At the DFT-r2SCAN level, an added oxygen atom in amorphous Ir45Ta55 (mean over cells, most stable site half filled in equilibrium with ideal triplet O2 gas) (remark: not checked against measurements; the glass itself settled at a site, which makes this unsure; a most stable site has a host atom moved to another place, and a lower one may have been missed; a site's energy may be too low, if the glass itself settled; a learned potential made the glass) shows a log₁₀(P_gas/1 bar) at T = 25 °C of -118.4, a log₁₀(P_gas/1 bar) at T = 100 °C of -92.7 and a log₁₀(P_gas/1 bar) at T = 400 °C of -47.2.